Simulation summary

loss of one H atom from adsorbed CH3CH2CH3 to the Rh(111) surface, leaving CH3CH2CH2* and H* | RPBE//rev-vdW-DF2 (remark: not checked against measurements) | ΔE of reaction with adsorbates at infinite separation 0.50 eV